[DFT (r2SCAN)] RbRuCl6 (R-3m), Br substituting for Cl, 1 in 24: net spin magnetization integrated over the cell = 0.000 Bohr magnetons, largest local spin magnetic moment μ_spin = 1.900 Bohr magnetons
[v2-sregTM] barium iridium oxide (Ba₂IrO₆) (Fm3̄m, #225), (110) slab, thickness t = 11.4 Å: vacuum work function = 5.31 eV
[PET-OMAD-S (machine-learned potential)] scandium hafnium cobalt silicide (ScHf₂Co₄Si₄) (C2/m, #12), point defect Ti_Hf, 1 out of 6: energy of substitution = 0.18 eV
[hybrid DFT (HSE06)] barium scandium niobium oxide (Ba₄ScNb₃O₁₂) (Im3̄m, #229), point defect V_O× (next to 1 Nb and 1 Sc), 40 atoms per supercell, pure elements as reference (remark: doubtful: it includes the strain energy of another functional's geometry): E_f = 6.45 eV
[DFT (r2SCAN)] barium lanthanum tantalum oxide (Ba₂LaTaO₆) (R3̄, #148), point defect Hf_Ba, 1 out of 8: energy of substitution = 3.78 eV
[HISS] PdPt2NiGe2 (P3m1): mean density of states in a window of roughly ±0.2 eV centred on E_F = 0.241 states/eV per atom
[rev-vdW-DF2] hafnium titanium selenide (Hf₃TiSe₈) (R3̄m, #166), two-dimensional crystal, 1-layer-thick film: E_vac − E_VBM = 5.53 eV
[PBEsol+DMFT] rubidium cobalt selenide (RbCo₂Se₂) (I4/mmm, #139), (101) slab, thickness t = 3.7 Å: maximum PM-phase persistent d-shell moment = 1.447 Bohr magnetons, largest instantaneous d-electron local moment = 1.768 Bohr magnetons
[DFT (LDA)] vanadium phosphide (VP₄) (C2/m, #12), (001) slab, thickness t = 14.6 Å: mean density of states in a window of roughly ±0.2 eV centred on E_F = 0.350 states/eV per atom
[WC] intermetallic IrCu₂(0001) (P3̄m1, #164), thickness t = 12.6 Å: vacuum work function = 5.24 eV
[hybrid DFT (HSE06)] intermetallic RuPdGa₂, slab model of the (110) surface, with a thickness of about 9 Å: mean density of states in a window of roughly ±0.2 eV centred on E_F = 0.285 states/eV per atom
[DFT (r2SCAN)] Au3NbTe4 (P-43m), Mg substituting for Au, 1 in 12: energy of substitution = -0.32 eV
[HSE12s] CdGa4P4S (Cm): calculated band gap = 2.38 eV
[DFT (r2SCAN)] hexagonal Ta₂N (P3̄1m, #162), point defect Sr_Ta, 1 out of 18: energy of substitution = 3.57 eV
[rev-vdW-DF2] LaPdSb2, (100) film, about 9 Å thick: vacuum work function = 3.86 eV
[DFT-PBEsol] iron silicide (Fe₅Si) (P2/m, #10): net magnetic moment μ = 1.36 μB per atom
[rMS-RPBEl] intermetallic WCr₄Al (F4̄3m, #216), point defect Co_Cr, 1 out of 16 (remark: doubtful: it includes the strain energy of another functional's geometry): energy of substitution = 0.28 eV
[DFT (r2SCAN)] SrGeN₂ (P2₁/c, #14): mean atomic volume = 15.2 Å^3/atom
[DFT (r2SCAN)] SrCoSi (P4/nmm): ΔE_f = -0.43 eV/atom
[HSE12s] V3W3Cr2, (010) film, about 8 Å thick ({110} on the underlying tetragonal axes): vacuum work function = 4.92 eV
[BLYP] lanthanum indium telluride (La₄InTe₃) (I4/mmm, #139), (100) slab, thickness t = 16.0 Å (remark: doubtful: it includes the strain energy of another functional's geometry): surface energy γ = 0.35 J/m^2
[DFT (LDA)] In3Sb2 (P-3m1), (10-10) surface, 17.0 Å film (remark: doubtful: it includes the strain energy of another functional's geometry): surface energy γ = 0.58 J/m^2
[DFT-PBEsol] V3C (Pmmn), (100) surface, 6.2 Å film: surface energy γ = 2.91 J/m^2
[DFT (LDA)] SnCdCu₂S₃Se (Cm, #8), point defect Bi_Sn, 1 out of 4 (remark: doubtful): net spin magnetization integrated over the cell = 0.004 Bohr magnetons, largest local spin magnetic moment μ_spin = 0.000 Bohr magnetons
[DFT-PBEsol] intermetallic Ti₂NbRh₃(110) (P4/mmm, #123), thickness t = 4.1 Å: calculated band gap = 0.00 eV
[DFT (r2SCAN)] Hf3TaSe8 (P-3m1), neutral O interstitial, 36-atom cell, from the pure elements (remark: doubtful: it includes the strain energy of another functional's geometry): E_f = -1.41 eV
[DFT (r2SCAN)] Al₆C₃N₂ (R3̄m, #166), point defect F_C (6-fold site), 1 out of 12: calculated energy of the lowest unoccupied state relative to the highest occupied state = 0.000 eV
[HSEsol] intermetallic Ca₂IrPd₃Ga₄ (P4̄m2, #115): mean density of states in a window of roughly ±0.4 eV centred on E_F = 0.334 states/eV per atom
[DFT (r2SCAN)] CsSnSb (P3m1), Te substituting for Sb, 1 in 9 (remark: doubtful): energy of substitution = -0.02 eV
[vdW-DF-cx] PdPtNiTe6 (P312): mean density of states in a window of roughly ±0.4 eV centred on E_F = 0.490 states/eV per atom
[hybrid DFT (HSE06)] intermetallic Sc₂Au₄ZnGa(101̄0) (R3̄m, #166), thickness t = 5.3 Å: mean density of states in a window of roughly ±0.2 eV centred on E_F = 0.469 states/eV per atom
[PET-MAD-S 1.6 (machine-learned potential)] ScGeSbTe₄ (P1, #1), point defect V_Te× (next to 2 Ge and 3 Sb), 28 atoms per supercell, pure elements as reference: E_f = 1.21 eV